Relaxed structures from a DFT study of these cases:
- a 2-atom Ru cluster on α-cristobalite SiO2(101) with 2.4 OSiMe3 and 2.4 OH per nm²
- a single Ru adatom on α-cristobalite SiO2(101) with 2.4 OSiMe3 and 2.4 OH per nm²
- a 3-atom Ru cluster on α-cristobalite SiO2(101) with 2.4 OSiMe3 and 2.4 OH per nm²
- a 4-atom Ru cluster on α-cristobalite SiO2(101) with 2.4 OSiMe3 and 2.4 OH per nm²
- a 5-atom Ru cluster on α-cristobalite SiO2(101) with 2.4 OSiMe3 and 2.4 OH per nm²
- a 6-atom Ru cluster on α-cristobalite SiO2(101) with 2.4 OSiMe3 and 2.4 OH per nm²

They can include metastable forms and reference structures, such as a clean host or a free molecule. Learned potentials proposed many of the starting structures, and made any amorphous part.

A slab (C12H48O64Ru5Si36), relaxed in r2SCAN+rVV10 with the first 40 atoms held:
165
Lattice="12.8567 0 0 -2.0524 12.6918 0 0 0 30.6" pbc="T T F"
H 7.08 2.814 2
H 3.353 5.987 2
H -0.375 9.16 2
H 8.755 12.333 2
H 1.73 0.184 2.474
H 10.859 3.357 2.474
H 7.132 6.53 2.474
H 3.405 9.703 2.474
O 5.86 1.102 3.332
O 2.133 4.275 3.332
O 11.262 7.448 3.332
O 7.535 10.621 3.332
Si 6.589 2.542 3.355
Si 2.862 5.715 3.355
Si -0.866 8.888 3.355
Si 8.264 12.061 3.355
Si 2.254 0.294 3.843
O 9.266 0.518 3.774
Si 11.383 3.467 3.843
O 5.539 3.691 3.774
Si 7.656 6.64 3.843
O 1.812 6.864 3.774
Si 3.929 9.813 3.843
O 10.942 10.037 3.774
O 0 2.816 3.898
O 9.129 5.989 3.898
O 5.402 9.162 3.898
O 1.675 12.335 3.898
Si 5.232 0.017 4.345
O 2.383 1.84 4.29
Si 1.505 3.19 4.345
O 11.512 5.013 4.29
Si 10.634 6.363 4.345
O 7.785 8.186 4.29
Si 6.907 9.536 4.345
O 4.058 11.358 4.29
O 7.806 2.577 4.414
O 4.078 5.75 4.414
O 0.351 8.923 4.414
O 9.48 12.096 4.414
Si 9.101 1.724 4.832
Si 5.379 4.894 4.841
Si 1.647 8.066 4.841
O 10.412 2.668 4.867
O 6.683 5.847 4.865
O 2.957 9.011 4.865
Si 10.782 11.232 4.86
O -0.779 12.2 4.867
O 5.258 0.666 5.824
O 10.668 7 5.835
O 6.927 10.169 5.837
O 1.536 3.772 5.859
O 8.857 1.13 6.306
O 5.197 4.299 6.326
O 1.418 7.461 6.317
O 10.642 10.623 6.354
O 9.692 5.035 7.231
O 5.862 8.222 7.208
O 2.138 11.416 7.174
Si 4.839 0.199 7.316
Si 10.273 6.541 7.332
Si 6.498 9.704 7.324
O 0.512 1.903 7.408
Si 1.165 3.384 7.381
O 11.097 0.589 7.578
O 3.632 6.891 7.634
Si 9.591 1.146 7.734
O 7.423 3.802 7.702
Si 5.906 4.341 7.774
Si 2.152 7.529 7.753
O 3.757 1.231 7.928
O -0.069 10.103 7.89
Si -1.591 10.627 7.854
O 0.071 4.42 7.957
O 9.134 7.506 7.952
O 5.395 10.699 7.96
Si 5.097 7.224 8.229
O 6.154 0.253 8.25
Si 12.522 0.851 8.278
O 9.694 2.642 8.348
O 2.462 3.455 8.335
Si 8.916 4.056 8.262
O 11.562 6.619 8.299
O 2.278 9.042 8.294
O 7.78 9.736 8.297
Si 1.467 10.454 8.305
O 5.94 5.851 8.367
O -1.601 12.149 8.429
O 8.761 0.197 8.723
O 5.067 3.389 8.755
O 1.294 6.647 8.794
O 10.35 9.687 8.795
Si 5.317 12.062 8.833
Si 3.696 2.542 8.863
Si -0.05 5.754 8.862
Si 8.979 8.83 8.883
O 5.024 7.86 9.719
O 1.693 11.233 9.682
O 12.342 1.299 9.847
O 8.957 4.661 9.765
H 4.595 8.717 9.819
H 8.425 5.439 9.958
H 11.916 2.126 10.093
O 3.499 2.179 10.422
O -0.27 5.336 10.401
O 8.661 8.396 10.392
O 5.108 11.732 10.388
H 7.701 2.085 10.494
H 1.1 11.181 10.482
H 3.409 5.278 10.65
H -0.283 8.385 10.677
H 5.978 1.905 10.834
H 10.861 7.884 10.774
H 6.73 6.085 11.02
H 4.986 4.657 11.145
C 6.977 1.768 11.25
H 0.844 3.513 11.33
C -1.052 7.903 11.311
H 6.267 9.927 11.258
Ru -1.554 12.281 11.258
C 3.945 4.768 11.457
H 9.749 0.227 11.588
Si 7.311 0.002 11.741
Si 3.233 3.084 11.802
Si -0.393 6.232 11.796
H 1.937 7.027 11.839
Si 7.886 8.118 11.838
C 7.346 6.335 11.889
Ru -0.678 10.258 11.869
H 8.165 5.62 11.977
H 7.096 2.449 12.097
H 5.479 8.572 12.058
C 6.378 9.19 12.051
C 1.406 3.111 12.174
Ru 2.228 0.651 12.305
H 3.925 5.42 12.332
H -1.23 8.434 12.297
H 10.348 5.151 12.425
H 2.991 12.213 12.401
C 7.004 12.639 12.389
H 0.905 2.141 12.468
C 1.245 6.622 12.583
H 6.706 6.194 12.765
H 7.329 11.674 12.772
C 11.318 5.287 12.909
C 3.964 12.008 12.901
H 1.231 3.742 13.049
H 6.427 9.723 13.002
H 4.098 10.93 13.016
Ru 1.038 11.285 12.96
H 5.123 2.134 13.138
H 11.722 4.294 13.118
H 1.732 5.79 13.086
H 9.554 9.429 13.137
H 9.181 0.683 13.189
C 9.054 8.458 13.242
C 4.067 2.337 13.304
H 1.073 7.412 13.323
H 9.826 7.696 13.346
H 3.618 1.407 13.73
Ru -1.235 11.843 13.655
H 11.162 5.792 13.864
H 3.952 12.476 13.887
H 3.977 3.07 14.114
H 8.481 8.472 14.175

A slab (C12H48O64Ru5Si36), relaxed in r2SCAN+rVV10 with the first 40 atoms held:
165
Lattice="12.8567 0 0 -2.0524 12.6918 0 0 0 30.6" pbc="T T F"
H 7.08 2.814 2
H 3.353 5.987 2
H -0.375 9.16 2
H 8.755 12.333 2
H 1.73 0.184 2.474
H 10.859 3.357 2.474
H 7.132 6.53 2.474
H 3.405 9.703 2.474
O 5.86 1.102 3.332
O 2.133 4.275 3.332
O 11.262 7.448 3.332
O 7.535 10.621 3.332
Si 6.589 2.542 3.355
Si 2.862 5.715 3.355
Si -0.866 8.888 3.355
Si 8.264 12.061 3.355
Si 2.254 0.294 3.843
O 9.266 0.518 3.774
Si 11.383 3.467 3.843
O 5.539 3.691 3.774
Si 7.656 6.64 3.843
O 1.812 6.864 3.774
Si 3.929 9.813 3.843
O 10.942 10.037 3.774
O 0 2.816 3.898
O 9.129 5.989 3.898
O 5.402 9.162 3.898
O 1.675 12.335 3.898
Si 5.232 0.017 4.345
O 2.383 1.84 4.29
Si 1.505 3.19 4.345
O 11.512 5.013 4.29
Si 10.634 6.363 4.345
O 7.785 8.186 4.29
Si 6.907 9.536 4.345
O 4.058 11.358 4.29
O 7.806 2.577 4.414
O 4.078 5.75 4.414
O 0.351 8.923 4.414
O 9.48 12.096 4.414
Si 9.101 1.725 4.832
Si 5.377 4.896 4.839
Si 1.644 8.061 4.833
O 10.413 2.668 4.866
O 6.682 5.848 4.864
O 2.951 9.013 4.866
Si 10.785 11.233 4.861
O -0.779 12.202 4.864
O 1.564 3.807 5.848
O 10.697 7 5.833
O 6.92 10.202 5.822
O 5.216 0.585 5.868
O 8.855 1.15 6.314
O 5.205 4.296 6.324
O 1.399 7.37 6.264
O 10.669 10.645 6.368
O 9.778 5 7.226
O 5.893 8.232 7.162
O 0.681 1.831 7.299
Si 10.366 6.502 7.331
Si 6.536 9.704 7.311
Si 4.924 0.183 7.417
Si 1.254 3.347 7.362
O 11.159 0.695 7.468
O 3.699 6.805 7.475
O 2.216 11.415 7.493
O 7.473 3.829 7.62
Si 9.632 1.164 7.72
Si 5.965 4.376 7.746
Si 2.21 7.415 7.654
O -0.018 10.132 7.885
Si -1.541 10.626 7.861
O 0.108 4.27 8.033
O 9.24 7.455 7.989
O 5.459 10.67 8.027
O 3.884 1.23 8.085
Si 5.11 7.218 8.15
O 2.344 8.929 8.142
O 6.309 0.285 8.247
Si 12.578 0.895 8.18
O 7.869 9.705 8.21
O 2.554 3.446 8.307
Si 8.939 4.069 8.251
O 6.014 5.889 8.323
O 11.681 6.538 8.261
O 9.672 2.636 8.394
Si 1.517 10.301 8.461
O -1.638 12.153 8.467
O 8.909 0.126 8.701
O 1.418 6.495 8.715
O 5.159 3.448 8.776
O 10.408 9.68 8.802
Si 3.797 2.602 8.915
Si 0.043 5.664 8.866
Si 9.045 8.815 8.852
Si 5.43 12.057 8.866
O 4.913 7.862 9.623
O 12.421 1.444 9.72
O 8.905 4.725 9.736
H 4.394 8.672 9.687
H 8.572 5.625 9.812
H 12.245 2.366 9.932
O 1.633 10.521 10.015
H -0.404 8.322 10.188
H 7.9 2.107 10.28
O 8.636 8.385 10.34
O -0.144 5.333 10.431
O 5.229 11.793 10.437
O 3.602 2.377 10.507
H 3.785 5.509 10.671
H 6.23 1.993 10.832
H 10.893 7.857 10.852
Ru -1.225 12.523 10.886
C 7.269 1.865 11.137
H 5.359 4.819 11.076
C -0.908 7.97 11.093
H 8.031 12.667 11.26
C 4.343 4.982 11.448
H 2.179 7.288 11.381
H 6.166 9.85 11.525
Ru 0.576 11.119 11.593
Si 7.632 0.129 11.713
H 1.157 3.801 11.689
Si -0.116 6.422 11.712
H 5.689 8.184 11.833
H -0.806 8.782 11.829
H 7.503 2.603 11.908
Si 3.595 3.341 11.884
Si 8.141 8.39 11.914
C 9.44 0.006 12.143
Ru 2.463 0.879 12.145
H 7.556 6.009 12.083
C 6.393 8.964 12.12
C 1.604 6.903 12.227
H 9.172 10.532 12.211
H 4.403 5.644 12.315
H 9.293 6.23 12.311
H 1.638 12.225 12.264
C 1.813 3.364 12.443
C 8.315 6.651 12.539
H 9.754 0.866 12.741
H 1.323 2.382 12.737
H 10.985 5.011 12.736
H 2.174 6.107 12.702
Ru -1.71 11.222 12.679
H 7.583 11.809 12.743
C 9.245 9.606 12.82
H 1.507 7.724 12.947
H 10.284 9.226 12.866
H 3.501 12.23 12.927
H 5.648 2.555 13.069
C 11.828 5.594 13.109
H 6.223 9.209 13.173
C 4.566 12.264 13.161
C 4.575 2.533 13.251
H 1.733 3.946 13.366
H 4.304 1.483 13.458
H 4.868 11.258 13.462
H 8.174 6.604 13.622
H -0.379 4.911 13.659
H 11.445 6.33 13.82
H 8.873 9.826 13.823
Ru -0.101 12.133 13.889
H 6.763 0.235 14.018
H 4.366 3.085 14.172

A slab (C12H48O64Ru5Si36), relaxed in PBEsol with the first 40 atoms held:
165
Lattice="12.8567 0 0 -2.0524 12.6918 0 0 0 30.6" pbc="T T F"
H 7.08 2.814 2
H 3.353 5.987 2
H -0.375 9.16 2
H 8.755 12.333 2
H 1.73 0.184 2.474
H 10.859 3.357 2.474
H 7.132 6.53 2.474
H 3.405 9.703 2.474
O 5.86 1.102 3.332
O 2.133 4.275 3.332
O 11.262 7.448 3.332
O 7.535 10.621 3.332
Si 6.589 2.542 3.355
Si 2.862 5.715 3.355
Si -0.866 8.888 3.355
Si 8.264 12.061 3.355
Si 2.254 0.294 3.843
O 9.266 0.518 3.774
Si 11.383 3.467 3.843
O 5.539 3.691 3.774
Si 7.656 6.64 3.843
O 1.812 6.864 3.774
Si 3.929 9.813 3.843
O 10.942 10.037 3.774
O 0 2.816 3.898
O 9.129 5.989 3.898
O 5.402 9.162 3.898
O 1.675 12.335 3.898
Si 5.232 0.017 4.345
O 2.383 1.84 4.29
Si 1.505 3.19 4.345
O 11.512 5.013 4.29
Si 10.634 6.363 4.345
O 7.785 8.186 4.29
Si 6.907 9.536 4.345
O 4.058 11.358 4.29
O 7.806 2.577 4.414
O 4.078 5.75 4.414
O 0.351 8.923 4.414
O 9.48 12.096 4.414
Si 1.652 8.071 4.843
Si 9.104 1.72 4.851
O 10.416 2.67 4.884
Si 5.378 4.89 4.861
O 6.688 5.845 4.882
O 2.965 9.018 4.883
Si 10.784 11.234 4.867
O -0.768 12.196 4.88
O 10.651 6.998 5.842
O 5.272 0.597 5.867
O 1.516 3.812 5.853
O 6.966 10.147 5.858
O 8.855 1.132 6.338
O 1.414 7.485 6.327
O 5.176 4.299 6.358
O 10.632 10.636 6.369
O 0.545 1.834 7.281
O 9.612 5.043 7.251
Si 10.265 6.525 7.342
O 5.915 8.216 7.273
Si 4.879 0.181 7.391
Si 1.138 3.34 7.359
Si 6.553 9.701 7.364
O 2.186 11.384 7.361
O 11.104 0.583 7.599
O 3.666 6.917 7.618
O 7.373 3.742 7.744
Si 9.604 1.16 7.773
Si 5.87 4.337 7.827
Si 2.158 7.488 7.76
O -0.061 10.106 7.877
Si -1.574 10.678 7.862
O 3.795 1.237 7.966
O -0.009 4.285 8.022
O 9.167 7.522 8.001
O 5.441 10.716 7.968
Si 12.547 0.882 8.285
O 2.437 3.449 8.316
Si 8.864 4.055 8.304
O 11.583 6.559 8.274
Si 5.112 7.23 8.282
O 6.182 0.25 8.36
O 9.689 2.661 8.393
O 5.953 5.851 8.419
O 2.226 8.965 8.436
O 7.818 9.74 8.377
Si 1.444 10.403 8.429
O -1.569 12.181 8.468
O 1.337 6.484 8.718
O 8.786 0.223 8.806
O 10.404 9.732 8.84
Si 3.652 2.55 8.904
O 5.014 3.431 8.856
Si -0.057 5.67 8.877
Si 9.054 8.851 8.934
Si 5.366 12.044 8.9
O 12.379 1.537 9.768
H 11.997 2.432 9.793
O 8.867 4.661 9.816
O 4.987 7.842 9.788
H 8.508 5.557 9.929
H -0.237 8.144 9.856
H 4.471 8.662 9.883
O 1.537 11.13 9.866
O 3.357 2.146 10.432
O -0.258 5.387 10.454
O 8.835 8.403 10.466
O 5.188 11.613 10.453
H 1.27 10.745 10.75
H 2.392 6.435 10.867
C -0.541 8.107 10.912
H 11.215 8.145 10.948
H 7.376 2.037 11.049
H -0.324 9.167 11.348
H 5.741 1.44 11.408
H 0.851 3.79 11.449
H 9.843 0.293 11.521
Si 0.063 6.508 11.709
C 6.784 1.438 11.761
H 0.398 2.116 11.828
C 1.94 6.573 11.861
H 6.032 8.074 11.912
H 6.537 9.769 11.925
Si 5.419 12.41 11.9
H 2.323 0.016 12.008
Si 2.833 2.369 11.98
C 1.079 2.935 12.102
H 7.749 5.87 12.132
H 9.529 5.956 12.126
Si 8.48 8.233 12.078
H 4.057 4.485 12.341
H 2.478 7.48 12.343
C 7.227 12.5 12.335
C 6.734 8.786 12.374
H 2.275 5.777 12.544
C 8.617 6.429 12.518
Ru 1.068 8.74 12.5
H 7.675 11.513 12.521
H 3.54 11.089 12.612
H 6.833 1.951 12.736
C 2.848 0.667 12.776
H 9.738 10.3 12.788
H 3.894 0.324 12.938
H 5.015 3.111 12.929
C 3.996 3.52 12.869
H 11.508 4.821 12.894
H 10.707 8.775 13.039
H 0.868 3.233 13.143
C 9.677 9.253 13.125
H 9.414 0.416 13.245
C -0.825 5.751 13.168
C 4.463 11.412 13.189
Ru 0.659 11.092 13.256
H 6.525 8.836 13.455
H 5.053 10.532 13.495
H 8.621 6.303 13.613
H 11.313 6.458 13.609
H 2.309 0.751 13.74
H 3.64 3.717 13.893
H -0.082 5.528 13.95
Ru 2.506 10.063 14.025
H 4.23 12.057 14.052
H 9.324 9.235 14.17
Ru -0.633 9.491 14.171
Ru 1.22 8.479 14.976

A slab (C12H48O64Ru5Si36), relaxed in rev-vdW-DF2 with the first 40 atoms held:
165
Lattice="12.8567 0 0 -2.0524 12.6918 0 0 0 30.6" pbc="T T F"
H 7.08 2.814 2
H 3.353 5.987 2
H -0.375 9.16 2
H 8.755 12.333 2
H 1.73 0.184 2.474
H 10.859 3.357 2.474
H 7.132 6.53 2.474
H 3.405 9.703 2.474
O 5.86 1.102 3.332
O 2.133 4.275 3.332
O 11.262 7.448 3.332
O 7.535 10.621 3.332
Si 6.589 2.542 3.355
Si 2.862 5.715 3.355
Si -0.866 8.888 3.355
Si 8.264 12.061 3.355
Si 2.254 0.294 3.843
O 9.266 0.518 3.774
Si 11.383 3.467 3.843
O 5.539 3.691 3.774
Si 7.656 6.64 3.843
O 1.812 6.864 3.774
Si 3.929 9.813 3.843
O 10.942 10.037 3.774
O 0 2.816 3.898
O 9.129 5.989 3.898
O 5.402 9.162 3.898
O 1.675 12.335 3.898
Si 5.232 0.017 4.345
O 2.383 1.84 4.29
Si 1.505 3.19 4.345
O 11.512 5.013 4.29
Si 10.634 6.363 4.345
O 7.785 8.186 4.29
Si 6.907 9.536 4.345
O 4.058 11.358 4.29
O 7.806 2.577 4.414
O 4.078 5.75 4.414
O 0.351 8.923 4.414
O 9.48 12.096 4.414
Si 1.651 8.068 4.849
Si 9.103 1.718 4.854
O 10.418 2.671 4.894
Si 5.377 4.887 4.868
O 6.689 5.845 4.893
O 2.966 9.017 4.893
Si 10.782 11.23 4.877
O -0.767 12.194 4.89
O 10.663 7.006 5.84
O 5.273 0.612 5.863
O 1.512 3.821 5.855
O 6.958 10.159 5.857
O 8.851 1.117 6.337
O 1.403 7.47 6.33
O 5.167 4.283 6.363
O 10.618 10.619 6.378
O 9.545 5.075 7.237
O 0.487 1.867 7.287
Si 10.21 6.558 7.331
O 5.844 8.243 7.26
O 2.099 11.42 7.334
Si 4.817 0.212 7.375
Si 1.088 3.374 7.362
Si 6.492 9.729 7.354
O 11.082 0.546 7.65
O 3.631 6.871 7.661
Si 9.588 1.158 7.781
O 7.348 3.705 7.783
Si 5.852 4.333 7.84
Si 2.133 7.487 7.774
O 3.728 1.296 7.896
O 9.098 7.591 7.912
O -0.098 10.054 7.921
Si -1.602 10.666 7.883
O 5.365 10.76 7.916
O -0.07 4.341 7.984
Si 12.539 0.879 8.304
Si 8.85 4.058 8.304
O 11.489 6.592 8.324
Si 5.091 7.227 8.286
O 6.094 0.277 8.386
O 9.705 2.675 8.37
O 2.363 3.487 8.36
O 5.968 5.862 8.399
O 2.243 8.986 8.409
O 7.729 9.778 8.408
Si 1.42 10.405 8.418
O -1.544 12.188 8.452
O 1.26 6.538 8.744
O 8.72 0.256 8.805
Si 3.597 2.57 8.895
O 4.957 3.465 8.875
Si -0.127 5.7 8.885
Si 8.977 8.869 8.92
O 10.327 9.769 8.872
Si 5.299 12.068 8.884
O 12.395 1.517 9.802
O 8.878 4.666 9.821
O 4.989 7.836 9.799
H 11.972 2.391 9.868
H -0.303 8.199 9.923
H 4.478 8.655 9.923
O 1.533 11.146 9.855
H 8.488 5.546 9.957
O 3.323 2.087 10.407
O 8.738 8.321 10.419
O 5.156 11.621 10.44
O -0.31 5.394 10.464
H 1.334 10.729 10.734
H 7.581 2.098 10.847
H 2.36 6.299 10.877
C -0.591 8.123 10.979
H 11.167 8.134 11.029
H 5.919 1.596 11.227
H 9.958 0.227 11.323
H -0.375 9.158 11.445
H 0.833 3.69 11.464
C 6.959 1.566 11.584
Si 0.037 6.504 11.729
H 6.36 9.675 11.762
Si 5.508 12.507 11.82
C 1.926 6.516 11.864
H 0.479 2.037 11.998
Si 2.912 2.407 11.978
H 4.146 4.56 12.032
Si 8.374 8.227 12.043
H 2.611 0.032 12.146
H 5.912 7.991 12.06
C 1.133 2.904 12.168
H 7.659 5.856 12.175
H 9.437 5.954 12.182
H 2.495 7.433 12.248
C 7.343 12.506 12.174
C 6.62 8.782 12.346
H 7.728 11.499 12.384
H 7.026 2.128 12.529
C 8.52 6.434 12.549
H 9.738 10.285 12.538
H 2.237 5.753 12.589
Ru 1.101 8.757 12.558
C 4.094 3.674 12.684
H 3.588 11.345 12.704
H 5.112 3.272 12.774
C 3.079 0.759 12.879
H 11.489 4.817 12.923
C 9.573 9.311 13.023
H 9.607 0.444 13.054
H 4.136 0.503 13.056
H 10.57 8.814 13.125
H 0.959 3.273 13.191
C -0.848 5.748 13.199
C 4.549 11.643 13.203
H 6.479 9 13.417
Ru 0.731 11.092 13.418
H 5.101 10.754 13.545
H 8.513 6.347 13.648
H 11.282 6.449 13.632
H 3.767 4.006 13.682
H 2.537 0.835 13.839
H -0.113 5.526 13.987
H 9.159 9.493 14.028
H 4.367 12.326 14.045
Ru 2.63 10.041 14.063
Ru -0.503 9.452 14.375
Ru 1.401 8.413 15.041

A slab (C12H48O64Ru6Si36, net moment 2 μB), relaxed in r2SCAN+rVV10 with the first 40 atoms held:
166
Lattice="12.8567 0 0 -2.0524 12.6918 0 0 0 30.6" pbc="T T F"
H 7.08 2.814 2
H 3.353 5.987 2
H -0.375 9.16 2
H 8.755 12.333 2
H 1.73 0.184 2.474
H 10.859 3.357 2.474
H 7.132 6.53 2.474
H 3.405 9.703 2.474
O 5.86 1.102 3.332
O 2.133 4.275 3.332
O 11.262 7.448 3.332
O 7.535 10.621 3.332
Si 6.589 2.542 3.355
Si 2.862 5.715 3.355
Si -0.866 8.888 3.355
Si 8.264 12.061 3.355
Si 2.254 0.294 3.843
O 9.266 0.518 3.774
Si 11.383 3.467 3.843
O 5.539 3.691 3.774
Si 7.656 6.64 3.843
O 1.812 6.864 3.774
Si 3.929 9.813 3.843
O 10.942 10.037 3.774
O 0 2.816 3.898
O 9.129 5.989 3.898
O 5.402 9.162 3.898
O 1.675 12.335 3.898
Si 5.232 0.017 4.345
O 2.383 1.84 4.29
Si 1.505 3.19 4.345
O 11.512 5.013 4.29
Si 10.634 6.363 4.345
O 7.785 8.186 4.29
Si 6.907 9.536 4.345
O 4.058 11.358 4.29
O 7.806 2.577 4.414
O 4.078 5.75 4.414
O 0.351 8.923 4.414
O 9.48 12.096 4.414
Si 9.105 1.721 4.837
Si 5.378 4.891 4.848
Si 1.647 8.07 4.834
O 10.411 2.671 4.867
O 6.68 5.848 4.866
O 2.957 9.015 4.866
Si 10.78 11.231 4.852
O -0.779 12.198 4.867
O 5.26 0.624 5.843
O 1.509 3.827 5.838
O 10.666 7.018 5.821
O 6.944 10.152 5.85
O 8.901 1.114 6.314
O 5.202 4.283 6.333
O 1.406 7.477 6.308
O 10.62 10.597 6.328
O 9.6 5.091 7.203
Si 4.825 0.226 7.35
O 0.474 1.94 7.309
Si 10.231 6.577 7.31
O 5.822 8.279 7.27
O 2.106 11.446 7.313
Si 1.116 3.425 7.35
Si 6.5 9.743 7.353
O 3.622 6.89 7.604
O 11.104 0.575 7.69
Si 2.145 7.528 7.736
Si 9.609 1.184 7.759
O 7.387 3.775 7.777
Si 5.878 4.347 7.801
Si -1.595 10.633 7.816
O 3.743 1.292 7.891
O 9.113 7.575 7.902
O -0.088 10.053 7.853
O 5.422 10.791 7.948
O 0.007 4.416 7.986
Si 12.588 0.86 8.24
Si 5.068 7.23 8.24
O 6.117 0.293 8.316
O 9.731 2.701 8.296
O 2.411 3.499 8.302
Si 8.9 4.084 8.261
O 5.94 5.874 8.342
O 11.52 6.637 8.277
O 2.277 9.034 8.312
O -1.499 12.179 8.296
O 7.75 9.751 8.374
Si 1.413 10.413 8.355
O 1.275 6.632 8.747
O 8.729 0.308 8.774
O 4.993 3.454 8.806
O 10.342 9.739 8.785
Si 3.629 2.585 8.854
Si -0.095 5.783 8.852
Si 8.994 8.858 8.893
Si 5.318 12.125 8.862
O 12.574 1.377 9.805
O 8.993 4.675 9.765
O 4.935 7.787 9.758
H 4.478 8.623 9.894
O 1.508 10.999 9.853
H 12.397 2.293 10.045
H 8.503 5.473 9.981
H -0.16 8.467 10.1
O 3.33 2.133 10.36
O -0.306 5.478 10.418
O 8.77 8.332 10.395
H 0.763 11.357 10.368
O 5.131 11.752 10.414
H 7.346 2.161 10.667
H 6.689 6.016 10.848
H 6.264 9.77 10.941
H 5.695 1.659 11.028
C -0.541 8.255 11.1
H 11.23 8.431 11.102
H 3.993 5.049 11.281
C 6.713 1.677 11.417
H 0.999 3.9 11.392
H 2.325 6.95 11.354
H 9.632 0.803 11.521
Ru -1.95 12.596 11.466
Si -0.086 6.537 11.692
Si 7.854 8.04 11.749
H 5.314 3.988 11.754
C 7.235 6.285 11.755
H 0.047 8.889 11.84
Si 5.281 12.66 11.8
Si 3.155 2.789 11.875
C 6.449 9.243 11.875
C 4.286 4.265 11.985
H 8.014 5.545 11.951
Ru -1.071 10.444 12.062
H 0.783 2.336 12.237
C 1.389 3.249 12.174
C 1.695 6.684 12.207
H 5.523 8.743 12.167
C 9.131 0.21 12.293
H 6.734 2.307 12.31
H 7.587 11.905 12.419
H 3.762 0.455 12.612
H 6.512 6.204 12.572
H 6.684 9.991 12.632
H 2.104 5.788 12.666
H 10.645 5.84 12.716
H 3.312 11.55 12.789
H 1.767 7.499 12.935
H 4.269 4.704 12.987
C 3.652 1.458 13.1
H 1.285 3.764 13.133
C 11.678 5.936 13.061
H 9.962 8.062 13.134
C 4.317 11.807 13.136
Ru -0.176 12.456 13.088
Ru 9.413 12.459 13.088
H 9.126 0.784 13.229
C 8.9 8.297 13.275
H 12.001 4.951 13.404
H 8.71 9.404 13.464
H 4.799 10.882 13.452
H 4.633 1.598 13.559
Ru 10.369 10.271 13.742
H 2.932 1.422 13.948
H 11.696 6.618 13.914
H 4.215 12.444 14.017
H 8.541 7.735 14.139
Ru -1.704 12.246 14.701
